Pd2SiO4 in Fd-3m
functional: PBEsol
DOS near EF (about ±0.4 eV): 1.033 states/eV per atom